Simulation summary

Within PBEsol, MgHg4 in Im-3m is found to have an E_f of -0.02 eV per atom. When MgHg4 (phase not stated) is measured, the formation enthalpy is -17.3 kcal/mol. Within optB86b-vdW, AgTe3 (silver telluride) in R-3m is found to have a theoretical energy gap of 0.00 eV. In the lab, AgTe3 (phase not stated) shows a band gap of 0 eV (a metal, no gap). the Li-Y-Pb-Bi compound Li3Y3PbBi2 in P-6m2 was studied in r2SCAN, where its phonon-limited resistivity at 300 K along the most conductive direction (r2SCAN) equals 48.79 uOhm cm. Cd5Se4I2 in Pm was studied in optB86b-vdW, where its E_f equals -0.53 eV per atom. the Li-Cu-Sn compound Li2CuSn2 in I4_1/amd was studied in r2SCAN, where its intraband plasma energy at the r2SCAN level equals 5.07 eV, its 300 K resistivity of 8-nm-wide square nanowires calculated with the r²SCAN functional equals 28.9 uOhm cm, its phonon-limited resistivity at 77 K from the Ziman formula (r2SCAN) equals 1.90 uOhm cm, its phonon-limited temperature coefficient of resistivity α (r2SCAN, 300 K) equals 0.369 % per K, its Drude mean free time of electrons at 300 K from the r2SCAN functional equals 15.4 fs and its resistivity anisotropy ρ_max/ρ_min (r2SCAN) equals 1.27. BiOBrCl2 in C2/m was studied in r²SCAN+rVV10, where its mass per unit volume equals 5.26 g/cm3, its formation energy with respect to competing phases equals 48 meV per atom and its E_coh equals 2.81 eV per atom. Within r2SCAN, KRh2As2 (potassium rhodium arsenide) in I4/mmm is found to have an E_f of -0.71 eV per atom. Within r²SCAN+rVV10, the Y-Ir compound Y5Ir3 in P6_3/mcm is found to have a majority-minus-minority spin polarisation of the current of 0.0 %, a root-mean-square Fermi speed ⟨v_F²⟩^(1/2) of 2.67 10⁵ m/s, a lowest Drude plasma frequency in any crystal direction of 2.03 eV, a ρλ figure of merit of 31.1 10⁻¹⁶ Ω m², a resistivity times electron mean free path along the axis where the product is smallest of 25.1 10⁻¹⁶ Ω m² and a highest ρλ among the transport axes of 35.3 10⁻¹⁶ Ω m². Within an optimally tuned hybrid (PBE-based), elpasolite Cs2NaBiF6 in Fm-3m is found to have an optimally tuned α_SR of 41.9 % and a ⟨r²⟩ − ⟨r⟩² of the Wannier function used for tuning of 5.08 Å². Hf2BCl2 in P6_3/mmc was studied in r²SCAN+rVV10, where its majority-minus-minority spin polarisation of the current equals 0.0 %, its root-mean-square Fermi speed ⟨v_F²⟩^(1/2) equals 4.27 10⁵ m/s, its lowest Drude plasma frequency in any crystal direction equals 0.53 eV, its ρλ figure of merit equals 26.1 10⁻¹⁶ Ω m², its resistivity times electron mean free path along the axis where the product is smallest equals 17.7 10⁻¹⁶ Ω m² and its highest ρλ among the transport axes equals 452.6 10⁻¹⁶ Ω m². the Ca-Pd-In compound CaPdIn4 in Cmcm was studied in r²SCAN, from the optical spectrum, where its plasma frequency ω_p of the free electrons equals 5.28 eV. Within r²SCAN, from the optical spectrum, the Sc-Ir compound ScIr7 in Fm-3m is found to have a plasma frequency ω_p of the free electrons of 7.38 eV. ZrSe2S in P2_1/m was studied in a calculation of effective masses (r²SCAN on HSE06+D3's structure, without spin-orbit coupling), where its effective electron mass m_n* in the direction of lowest mass equals 0.10 m_0, its largest principal value of the conduction-band effective mass tensor equals 4.89 m_0, its conduction-band density of states effective mass equals 0.98 m_0, its splitting between the lowest and next conduction bands at the conduction band minimum equals 0.39 eV, its closest approach in energy of the next band to the lowest conduction band in the vicinity of the CBM equals 0.15 eV and its absolute CBM offset between spin channels equals 0.00 eV. Within r²SCAN+rVV10, H3BO3 in P-1 is found to have a mass per unit volume of 1.70 g/cm3, a formation energy with respect to competing phases of -11 meV per atom and an E_coh of 4.76 eV per atom. As measured, H3BO3 (sassolite, P-1) has a density of 1.48 g/cm³ (293 K). Within r2SCAN, Mg2RhSb (magnesium rhodium antimonide) in Fm-3m is found to have a mass per unit volume of 6.21 g/cm3, a formation energy with respect to competing phases of 342 meV per atom, an E_coh of 3.08 eV per atom and a total DOS at the Fermi energy of 0.36 per eV per atom. Within r²SCAN, of the electrons alone, at long wavelengths, KSnF3 (potassium tin fluoride) in P-1 is found to have an index of refraction (n) of 1.628 and a n_max − n_min of 0.081. RuOsGe3 (ruthenium osmium germanide) in Pbcn was studied in r²SCAN+rVV10, where its total (electronic + ionic) dielectric constant equals 63.7. Within PBEsol, NaPbF3 (sodium lead fluoride) in P6_322 is found to have a volume per atom of 16.7 Å3/atom. Within rev-vdW-DF2, CsCl-type KH in Pm-3m is found to have a magnetic moment of 0.00 μB per atom. Within r2SCAN, MgIn2Se4 in P-1 is found to have an electronic dielectric constant of 6.01, a wavenumber of the lowest optical phonon at the Γ point of 27 1/cm and a highest zone-centre phonon wavenumber with the longitudinal-optical (LO) correction of 310 1/cm. Within r2SCAN, ScBeSi2 (scandium beryllium silicide) in I4/mmm is found to have an Allen-Dynes logarithmic average frequency ω_ln calculated with the r2SCAN functional of 21.1 meV, a defect-free London length λ_L with the r2SCAN functional of 50 nm, a ξ_clean (r²SCAN) of 489 nm, a spread of SC gap Δ(k) over the FS, r2SCAN of 53 % and a λ⟨ω²⟩ (r2SCAN) of 391 meV². NaMg(SO4)F in C2/c was studied in r2SCAN, where its maximum phonon frequency ω_max at the Gamma point (no NAC) equals 1167 1/cm, its position of the strongest Raman peak equals 1003 1/cm, its Raman scattering efficiency of the strongest peak above 50 cm⁻¹ equals 51.2 10⁻⁹ per cm and steradian, its Raman efficiency summed over all non-longitudinal modes above 50 cm⁻¹ equals 95.3 10⁻⁹ per cm and steradian and its area of the strongest Raman peak normalized to the total area above 50 cm⁻¹ (LO phonons omitted) equals 54 %. NaLiSb2O6 in R3 was studied in r2SCAN, where its E_f equals -1.76 eV per atom. ZrSeS in F-43m was studied in r2SCAN, where its magnetic moment equals 0.00 μB per atom. the Mg-Ag-Sn compound MgAg6Sn in Fm-3m was studied in r2SCAN, where its spectral bandwidth of optical hyperbolicity equals 0.00 eV, its metric chroma (C*) equals 5, its L* value equals 91, its redness (a*) equals 2, its CIELAB yellow-blue coordinate b* equals 5 and its minimum ħω_p over polarizations equals 7.06 eV. Within rev-vdW-DF2, Sn2SiF8 in C2 is found to have a formation energy with respect to competing phases of -10 meV per atom. Within r2SCAN, CaNbO3 (calcium niobium oxide) in Imma is found to have a minimum ħω_p over polarizations of 3.99 eV, a solar absorption efficiency of a flat surface of 50 % and a luminous transmittance in daylight (200 nm film) of 24 %. Within r2SCAN, CdSnF6 (cadmium tin fluoride) in R-3 is found to have a total (electronic + ionic) dielectric constant of 5.6. the Ba-Tl-In compound BaTl2In2 in I4/mmm was studied in r2SCAN, where its volume per atom equals 31.8 Å3/atom. Within r²SCAN+rVV10, BaHgS2 (barium mercury sulfide) in Pmc2_1 (remark: without LO-TO splitting) is found to have a top zone-centre optical mode of 355 1/cm. Within r2SCAN, SrZnOSe in P6_3mc is found to have a theoretical minimum vertical gap between the valence and conduction bands of 2.64 eV. ZnIr2Te4 (zinc iridium telluride) in Fd-3m was studied in r²SCAN+rVV10 (remark: without LO-TO splitting), where its top zone-centre optical mode equals 209 1/cm.